{"formula": "CsRbSiTeS2", "sg": "C2/m", "xc": "r²SCAN+SOC", "valence-band spin-splitting energy [meV]": 0.00, "spin-splitting coefficient α_VB [eV Å]": 0.00, "spin splitting of the conduction band [meV]": 0.00, "spin-splitting parameter α of the conduction band [eV Å]": 0.00}